Calculated properties

According to DFT-HSE06, TiSi11N16 [Pm, #6] has an energy above competing phases of 40 meV/atom.
At the r²SCAN+rVV10 level, Nb4KrF22 [P-1, #2] shows an energy above competing phases of 18 meV/atom.
According to DFT-r2SCAN, NdCo2Al [Pmma, #51] has an energy above competing phases of 58 meV/atom and a states at Fermi level of 0.62 per eV per atom.
At the DFT-r2SCAN level, Li2Ga [P6/mmm, #191] shows an energy above competing phases of 34 meV/atom and a states at Fermi level of 0.25 per eV per atom.